Simulation summary

At the r2SCAN level, Ba2HfO4 (space group I4/mmm) shows an average volume per atom of 16.8 Å³ per atom.
According to PBE, Na$_{2}$Nb$_{2}$O$_{3}$Se$_{3}$ (space group R3) has an average volume per atom of 18.6 Å³ per atom.